DFT results

- rhombohedral Ga4ZnP4S (R3m): r²SCAN+rVV10 bulk modulus 88 GPa
- monoclinic SnZrSi2Se6 (C2): r²SCAN+rVV10 bulk modulus 30 GPa
- monoclinic Nb3Al5Ga6MgO24 (Cm): r²SCAN bulk modulus 168 GPa
- orthorhombic BeGeN2 (Pna21): r²SCAN+rVV10 bulk modulus 211 GPa